crystal, symmetry, system, method, remark, result, experiment
bixbyite Tm2O3 (110) surface, -, "terminated by TmO2 over O, 2 Tm, O, TmO2, Tm, 3 O, 2 Tm, 3 O, Tm, TmO2, O, 2 Tm, O, TmO2, Tm and 3 O, from the bulk band edges", DFT-HSE06, 4f levels left out, E_vac − E_CBM 0.50 eV, -
h-BN, P63/mmc, As_N, r2SCAN+rVV10 with HSE06 band edges, -, (+/0) level relative to the valence band maximum 0.80 eV; (+/0) level's depth below the conduction band minimum 4.72 eV; (0/-) level relative to the valence band maximum 4.94 eV; (0/-) level's depth below the conduction band minimum 0.58 eV, -
Bi3O2S3, I4/mmm, "F_O, in the growth that favours it most", r2SCAN+rVV10 with HSE06 band edges, further charges may be stable, defect formation energy of the +1 charge state for E_F at the valence band edge -0.40 eV; defect formation energy of the 0 charge state for E_F at the valence band edge 0.44 eV, -
Sc5IrIn4 (001) surface, P4/mmm, terminated by Sc over Ir, DFT-r2SCAN, -, work function 3.62 eV, -
BaTiO3, Amm2, "(100) surface, ending in BaO over TiO2, from the bulk band edges", DFT-HSE06, -, E_vac − E_CBM 0.01 eV, BaTiO3 (phase not stated): electron affinity 3.82 eV (conduction band minimum relative to vacuum)
triclinic NiV2O6, -, "neutral Vac_Ni, site 2i at 0.01 0.01 0.67, Ni-rich", r2SCAN+U, -, E_f 5.32 eV, -
cubic RuSe2 (100) surface, -, terminated by Se over Ru, DFT-r2SCAN, -, out-of-plane displacement of outer selenium atoms (positive away from the slab centre) -0.03 Å, -
TlCd(NO2)3, R3, V_Cd, r2SCAN with HSE06 band edges, further charges may be stable, (-/2-) level relative to the valence band maximum 2.02 eV; (-/2-) level's depth below the conduction band minimum 1.84 eV, -
Sb2S3 (010) surface, P-1, terminated by S over S and Sb, r2SCAN+rVV10, -, mean of the two principal surface stresses (tension positive) 0.1 N/m, -
GeO, Pca21, Al_Ge, DFT-HSE06, -, (+/0) level relative to the valence band maximum 0.92 eV; (+/0) level's depth below the conduction band minimum 1.79 eV; (0/-) level relative to the valence band maximum 1.45 eV; (0/-) level's depth below the conduction band minimum 1.26 eV, -
VMoO5, P4/n, "(001) surface, ending in O over V and 4 O", r2SCAN+rVV10, -, on-site magnetic moment μ of the outermost V atoms 0.59 Bohr magnetons, -
InP, -, Si_In, DFT-HSE06, further charges may be stable, (+/0) level's depth below the conduction band minimum 0.00 eV, "InP (F-43m): defect level below the conduction band 7 meV (for Si, donor, In site)"